Computed values

## anatase titanium(IV) oxide (I4$_1$/amd), -1% isotropic strain within the (001) plane
r²SCAN results
strain energy per atom: 2.312 meV per atom
average in-plane stress (tensile positive): -3.058 GPa

## Nd$_2$ScNO$_3$ (I4mm)
HSE12s results
largest local magnetic moment (spin contribution): 2.862 μB

## Ta$_3$Ir$_3$Cu$_4$ intermetallic (P3m1)
r2SCAN-L results
remark: doubtful: it includes the strain energy of another functional's geometry
ΔH$_f$: 0.14 eV atom⁻¹

## MgSn2Cl6 (C2/m)
GW (G0W0@PBE) results
calculated band gap: 4.51 eV